Simulation summary

Compound; System; Theory; Remark; Ba effective coordination number; Largest deviation of Ba from its ideal lattice site [Å]; Largest deviation of O from its ideal lattice site [Å]
rock-salt SrO with 1 Ba for Sr in 16 formula units; stress-free, space group Im-3m; r2SCAN+rVV10; not checked against measurements; 6; 0.00; 0.08